Ru (0001), bare, trichloro(cyclopentadienyl)hafnium adsorbed, 1.01 nm² surface unit cell / optB88-vdW//r²SCAN+rVV10 (remark: not checked against measurements; the adsorbed molecule has a nearly broken bond) / molecular adsorption energy (negative if bound): -2.87 eV
short-circuited Ru(0001)/wurtzite Al0.86Sc0.14N(0001)/Ru(0001) capacitor, 8 cation planes thick, ordered alloy with zigzag chains of the rarer cation, hcp Ru strained to fit the film, abrupt single-domain model, at the interface that the polarization points toward / r²SCAN+rVV10 (remark: not checked against measurements) / areal density of contacts from the film's Al to the electrode's Ru: 19.7 per nm² / shortest length of contacts from the film's Al to the electrode's Ru: 2.58 Å / mean length of contacts from the film's Al to the electrode's Ru: 2.80 Å / areal density of contacts from the film's N to the electrode's Ru: 1.6 per nm² / shortest length of contacts from the film's N to the electrode's Ru: 2.59 Å / mean length of contacts from the film's N to the electrode's Ru: 2.59 Å
polar orthorhombic HfO2 (space group Pca2_1) with 6.25% of the cations replaced by Lu and 6.25% by Nb, stress-free boundary conditions, one quasirandom Hf28Lu2Nb2O64 simulation cell, whole-cell polarization switching that swaps polar and spacer layers / r²SCAN+rVV10 (remark: another path to the same state is lower) / volume per cation site (at the transition state): 35.32 Å³ / calculated band gap (at the transition state): 3.94 eV
electron-induced loss of a singly charged fluorine cation from gas-phase TiF4 leaving neutral TiF3 and 2 free electrons / CCSD(T)//ωB97X-D3(BJ) (remark: not checked against measurements) / thermochemical threshold energy at 0 K: 23.09 eV
Pt(111)/wz-Al0.67Sc0.33N(0001)/Pt(111) heterostructure under short-circuit conditions, 8 cation planes thick, ordered alloy with zigzag chains of the rarer cation, fcc Pt strained to fit the film, abrupt single-domain model, with Si in place of all the outermost cations at its top interface, polarized away from the top interface / PBEsol on r²SCAN+rVV10 geometries (remark: the same calculation in HSE06 missed its lab check) / electron barrier (interface that the polarization points away from): 1.43 eV / electron barrier (interface that the polarization points toward): 1.78 eV / hole barrier (interface that the polarization points away from): 1.27 eV / hole barrier (interface that the polarization points toward): 0.92 eV
H:Si0.5Ge0.5(100)-(2×1) with both atoms of every dimer singly H-terminated, surface Si atom (bonded to H, Si and Ge, and to O of the adsorbate; level with the adsorbate-free surface's top heavy atom) beside reacted Hf(OMe)4 (inserted into a surface Ge-Si bond), surface coverage 0.82 nm⁻² / PBEsol ΔSCF on r²SCAN+rVV10 geometries (remark: its lab check passed, but had no case like this; one random arrangement of the alloy; other products may be lower) / core-level Si 2p3/2 binding energy (from the vacuum level of the adsorbate-free surface, calibrated to one measured line): 105.23 eV / core-level Si 2p3/2 binding-energy shift (relative to the substrate's own line): 1.15 eV
electron-induced loss of a singly charged chlorine cation from gas-phase HfCl3(NiPr2) leaving neutral HfCl2(NiPr2) and 2 free electrons / B2GP-PLYP-D3(BJ)//ωB97X-D3(BJ) (remark: not checked against measurements) / thermochemical threshold energy at 0 K: 18.33 eV
N_Te + V_Te (same atomic plane) in a free-standing 2H-MoTe2 ML / r²SCAN+rVV10 (remark: such values missed their lab check) / transition level above valence band (-1/-2): 1.63 eV / transition level below conduction band (-1/-2): -0.46 eV / transition level relative to the vacuum level (-1/-2): -3.45 eV